Simulation summary

Within DFT-r2SCAN, orthorhombic NbTi2P in Cmcm is found to have an incompressibility of 173 GPa.